First-principles data

Compound & Symmetry & System & Functional & Remark & E$_{surf}$ [J/m²] & observed \\
\hline
B4 MgO & - & (10-10) face, 11.5 Å film & SevenNet-l3i5 (machine-learned potential) & - & 1.24 & MgO (Fm-3m): mean surface energy = 1 J/m² (298 K, in vacuum) \\
TaNbSe3 & P21/m & (010) surface, 5.2 Å film & DFT-PBE & - & 0.65 & - \\
GaAl$_2$As$_2$Sb & P3m1 & (11-20) face, 4.1 Å film & DFT-PBEsol & - & 0.54 & - \\
rock-salt RbCl & Fm-3m & (001) face, 19.6 Å film & SevenNet-l3i5 (machine-learned potential) & - & 0.10 & - \\
Cd & Fm-3m & (111) face, 7.6 Å film & PET-OMat-S (machine-learned potential) & - & 0.32 & Cd (phase not stated): mean surface energy = 0.67 J/m² (573 K) \\
GeSc$_2$SeTe$_3$ & Imm2 & (010) face, 8.7 Å film & DFT (LDA) & - & 0.46 & - \\
orthorhombic AgInS$_2$ & - & (010) face, 8.2 Å film & MACE-MPA-0 (machine-learned potential) & - & 0.31 & - \\
α-quartz SiO2 & P3121 & (0001) surface, 9.1 Å film & PET-OMat-S (machine-learned potential) & - & 2.24 & SiO2 (quartz, P3121): mean surface energy = 0.78 J/m² (powder) \\
IrNiGaBi & Pmn2$_1$ & (100) face, 7.8 Å film & DFT-PBEsol & - & 1.04 & - \\
rock-salt SrO & Fm-3m & (001) face, 7.8 Å film & LAK & doubtful: it includes the strain energy of another functional's geometry & 0.65 & - \\
IrPtGeSi & P2$_1$/m & (010) face, 3.6 Å film & CHGNet 0.3.0 (machine-learned potential) & - & 0.92 & - \\
Ga$_4$AlP$_5$ & Imm2 & (100) face, 5.8 Å film & PBE+D4 & doubtful: it includes the strain energy of another functional's geometry & 1.14 & - \\